Task: estimate the r2SCAN+rVV10 result for rhombohedral ordered Sn0.25Ge0.75Se in No. 160.
Answer: theoretical band gap 0.36 eV

Task: estimate the r2SCAN result for Ir4Ge3Sb6Te3 in R-3.
Answer: mass per unit volume 9.00 g/cm^3, decomposition energy (negative if stable) 14 meV/atom and crystal binding energy relative to isolated atoms 4.27 eV/atom

Task: estimate the r2SCAN result for tetragonal CuB4As3S2 in No. 119.
Answer: theoretical band gap 0.53 eV

Task: estimate the r2SCAN result for the (001) face of orthorhombic CoAs (cobalt arsenide) in No. 62.
Answer: work function 4.98 eV